* pristine Ru(0001), reaction [C4H9S]* + Hf(NO3)4 → NO3* + [C4H9S]Hf(NO3)3 at a full inhibitor layer of butanethiol (bound by BuSH → C4H9S* + ½ H2; 5.7 per nm²), 1.57 nm² surface unit cell, gas-phase pressure of 10 Pa: transition-state theory on optB88-vdW//r2SCAN+rVV10 (remark: not checked against measurements; from a constrained structure, not a true saddle; the adsorbed precursor is ionized, so this holds only at about one per cell; with estimated vibrations) decadic logarithm of the rate coefficient in s⁻¹ for reaction out of the adsorbed state at 250 °C -27.1
* dried amorphous SiO2 with 1.4 × 10¹⁴ free OH/cm² and strained, exposed surface Si, reaction [C6H5N]H* + MoO2Cl2 → [C6H5N]MoO2Cl* + HCl at a full inhibitor layer of aniline (bound by aniline → C6H6N* + H*; 1.4 per nm²), less one molecule per cell,, 1.45 nm² surface unit cell, gas-phase pressure of 10 Pa: transition-state theory on HSE06-D3(BJ)//r2SCAN+rVV10 (remark: not checked against measurements; its electronic state is in doubt; one patch of a glass that a learned potential made; the slab has a lower form; with estimated vibrations) decadic logarithm of the rate coefficient in s⁻¹ for reaction out of the adsorbed state at 400 °C 3.7
* clean TiN(100), reaction [C5HF6O2]* + Ru(tmm)(CO)3 → [C5HF6O2]Ru(tmm)(CO)2* + CO (Ru(tmm)(CO)3 = tricarbonyl(trimethylenemethane)ruthenium) at a full inhibitor layer of hexafluoroacetylacetone (enol) (bound by Hhfac → C5HO2F6* + ½ H2; 2.8 per nm²), 1.78 nm² surface unit cell, gas-phase pressure of 10 Pa: transition-state theory on optB88-vdW//r2SCAN+rVV10 (remark: not checked against measurements; from a constrained structure, not a true saddle; its electronic state is in doubt; with estimated vibrations) decadic logarithm of the rate coefficient in s⁻¹ for reaction out of the adsorbed state at 250 °C -44.5
* pristine W(110), reaction SiH3(NiPr2) → SiH3* + NiPr2* (SiH3(NiPr2) = (diisopropylamino)silane), 1.13 nm² surface unit cell, gas-phase pressure of 10 Pa: transition-state theory on optB88-vdW//r2SCAN+rVV10 (remark: r2SCAN+rVV10 missed its lab check on sticking probabilities; with estimated vibrations) decadic logarithm of the rate coefficient in s⁻¹ for reaction out of the adsorbed state at 250 °C 7.3
* amorphous HfO2 with 6.7×10¹⁴ OH/cm², reaction [C2H3O2]* + HfCp2Me2 → Me* + [C2H3O2]Hf(C5H5)2Me* (HfCp2Me2 = bis(cyclopentadienyl)dimethylhafnium) at a full inhibitor layer of acetic acid (bound by AcOH + OH* → C2H3O2* + H2O; 6.7 per nm²), less one molecule per cell,, 1.19 nm² surface unit cell, gas-phase pressure of 10 Pa: transition-state theory on HSE06-D3(BJ)//r2SCAN+rVV10 (remark: not checked against measurements; an unconfirmed saddle; one patch of a glass that a learned potential made; with estimated vibrations) decadic logarithm of the rate coefficient in s⁻¹ for reaction out of the adsorbed state at 250 °C -4.0
* pristine Cu(111), reaction [C5H7O2]* + Ta(NMe2)5 → NMe2* + [C5H7O2]Ta(NMe2)4* (Ta(NMe2)5 = pentakis(dimethylamido)tantalum) at a full inhibitor layer of acetylacetone (enol) (bound by Hacac → C5H7O2* + ½ H2; 2.7 per nm²), less one molecule per cell,, 1.48 nm² surface unit cell, gas-phase pressure of 10 Pa: transition-state theory on optB88-vdW//r2SCAN+rVV10 (remark: not checked against measurements; from a constrained structure, not a true saddle; with estimated vibrations) decadic logarithm of the rate coefficient in s⁻¹ for reaction out of the adsorbed state at 250 °C 7.6
* amorphous Ta2O5 with 4.7×10¹⁴ OH/cm², reaction [C5H7O2]* + Ru(tmm)(CO)3 → [C5H7O2]Ru(tmm)(CO)2* + CO (Ru(tmm)(CO)3 = tricarbonyl(trimethylenemethane)ruthenium) at a full inhibitor layer of acetylacetone (enol) (bound by Hacac + OH* → C5H7O2* + H2O; 3.1 per nm²), 1.27 nm² surface unit cell, gas-phase pressure of 10 Pa: transition-state theory on optB88-vdW//r2SCAN+rVV10 (remark: not checked against measurements; an unconfirmed saddle; one patch of a glass that a learned potential made; the slab has a lower form; with estimated vibrations) decadic logarithm of the rate coefficient in s⁻¹ for reaction out of the adsorbed state at 250 °C -7.7
* amorphous TiO2 with 4.1×10¹⁴ OH/cm², reaction O-H* + Ru(EtCp)(NC4H4) → O-Ru(NC4H4)* + EtCpH (Ru(EtCp)(NC4H4) = (ethylcyclopentadienyl)(pyrrolyl)ruthenium), 1.46 nm² surface unit cell, gas-phase pressure of 10 Pa: transition-state theory on rev-vdW-DF2//r2SCAN+rVV10 (remark: this method missed its lab check on sticking probabilities; one patch of a glass that a learned potential made; the saddle may be that of another motion; with estimated vibrations) decadic logarithm of the rate coefficient in s⁻¹ for reaction out of the adsorbed state at 250 °C -5.1
* amorphous Al2O3 with 7.2 OH per nm², reaction MoCl5 → MoCl4* + Cl* at a full inhibitor layer of phenol (bound by phenol + OH* → C6H5O* + H2O; 3.6 per nm²), less one molecule per cell,, 1.11 nm² cell, gas at 10 Pa: transition-state theory on HSE06-D3(BJ)//r2SCAN+rVV10 (remark: not checked against measurements; from a constrained structure, not a true saddle; one patch of a glass that a learned potential made; the slab has a lower form; with estimated vibrations) decadic logarithm of the rate coefficient in s⁻¹ for reaction out of the adsorbed state at 400 °C 0.0
* 2×1-reconstructed Si(100) with both atoms of each dimer terminated by one H apiece, reaction Si-H* + AsH3 → Si-AsH2* + H2, 1.18 nm² surface unit cell, gas-phase pressure of 10 Pa: transition-state theory on optB88-vdW//r2SCAN+rVV10 (remark: r2SCAN+rVV10 missed its lab check on sticking probabilities; with estimated vibrations) decadic logarithm of the rate coefficient in s⁻¹ for reaction out of the adsorbed state at 250 °C -6.1
* Si0.5Ge0.5(100)-(2×1), with one H on each dimer atom, reaction Si-H* + PH3 → Si-PH2* + H2, 1.22 nm² cell, gas at 10 Pa: transition-state theory on HSE06-D3(BJ)//r2SCAN+rVV10 (remark: r2SCAN+rVV10 missed its lab check on sticking probabilities; one random arrangement of the alloy; with estimated vibrations) decadic logarithm of the rate coefficient in s⁻¹ for reaction out of the adsorbed state at 250 °C -8.8
* pristine Mo(110), reaction Ru(EtCp)2 → Ru(EtCp)* + EtCp* (Ru(EtCp)2 = bis(ethylcyclopentadienyl)ruthenium) at a full inhibitor layer of butanal (bound by butanal → C4H7O* + ½ H2; 5.9 per nm²), less one molecule per cell,, 1.54 nm² surface unit cell, gas-phase pressure of 10 Pa: transition-state theory on rev-vdW-DF2//r2SCAN+rVV10 (remark: not checked against measurements; from a constrained structure, not a true saddle; the inhibitors move aside, over an unknown barrier; with estimated vibrations) decadic logarithm of the rate coefficient in s⁻¹ for reaction out of the adsorbed state at 250 °C -53.6
* pristine Pt(111), reaction Ru(tmm)(CO)3 → Ru(tmm)(CO)2* + CO* (Ru(tmm)(CO)3 = tricarbonyl(trimethylenemethane)ruthenium) at a full inhibitor layer of butanethiol (bound by BuSH → C4H9S* + ½ H2; 5.4 per nm²), less one molecule per cell,, 1.67 nm² surface unit cell, gas-phase pressure of 10 Pa: transition-state theory on rev-vdW-DF2//r2SCAN+rVV10 (remark: not checked against measurements; a higher saddle may lie on the way; from a constrained structure, not a true saddle; with estimated vibrations) decadic logarithm of the rate coefficient in s⁻¹ for reaction out of the adsorbed state at 250 °C 4.2
* hydroxylated m-ZrO2(-111) slab carrying 4.5 bridging OH per nm², reaction [C4H8O]H* + MoO2Cl2 → [C4H8O]MoOCl2(OH)* at a full inhibitor layer of butanal (bound by butanal + H* → C4H9O*; 3.0 per nm²), less one molecule per cell,, 1.33 nm² surface unit cell, gas-phase pressure of 10 Pa: transition-state theory on rev-vdW-DF2//r2SCAN+rVV10 (remark: not checked against measurements; with estimated vibrations) decadic logarithm of the rate coefficient in s⁻¹ for reaction out of the adsorbed state at 400 °C -2.7
* amorphous Si3N4 surface with 4.3 NH2 nm⁻² and 4.3 NH nm⁻², reaction RuO4 → RuO4* (in which the surface's Si-N bond parts) at a full inhibitor layer of 2,2,6,6-tetramethyl-3,5-heptanedione (enol) (bound by Hthd + NH2* → C11H19O2* + NH3; 1.7 per nm²), 1.16 nm² surface unit cell, gas-phase pressure of 10 Pa: transition-state theory on optB88-vdW//r2SCAN+rVV10 (remark: not checked against measurements; a structure isn't fully relaxed; from a constrained structure, not a true saddle; its edge-sharing tetrahedra may be unusually reactive; its electronic state is in doubt; one patch of a glass that a learned potential made; other bonds change too; the slab has a lower form; with estimated vibrations) decadic logarithm of the rate coefficient in s⁻¹ for reaction out of the adsorbed state at 250 °C -25.4
* Cu2O(100) with 5.6 bridging OH per nm² (a model of copper's native oxide), carrying the product of O-H* + RuO4 → O-RuO3(OH)*, reaction RuO3(OH)* + H2 → RuHO2(OH)2*, 1.43 nm² surface unit cell, gas-phase pressure of 10 Pa: transition-state theory on HSE06-D3(BJ)//r2SCAN+rVV10 (remark: not checked against measurements; a spin crossing wasn't calculated; the precursor's own reaction is doubtful; with estimated vibrations) decadic logarithm of the rate coefficient in s⁻¹ for reaction out of the adsorbed state at 250 °C -2.5